At the transition-state theory on rev-vdW-DF2//r²SCAN+rVV10 level, the reaction Ru(tmm)(CO)3 → Ru(tmm)(CO)2* + CO (Ru(tmm)(CO)3 = tricarbonyl(trimethylenemethane)ruthenium) at a full inhibitor layer of butanethiol (bound by BuSH + F* → C4H9S* + HF; 4.2 per nm²), less one molecule per cell, on HfO₂ (amorphous, 6.7 surface F per nm²) (1.19 nm² cell, gas at 10 Pa) (remark: not checked against measurements; one patch of a glass that a learned potential made; the slab has a lower form; with estimated vibrations) shows a log10 of the net rate per site in s⁻¹ at 150 °C, for this reaction in the absence of competing ones of -16.6, a log10 of the net rate per site in s⁻¹ at 250 °C, for this reaction in the absence of competing ones of -13.6 and a log10 of the net rate per site in s⁻¹ at 350 °C, for this reaction in the absence of competing ones of -11.6.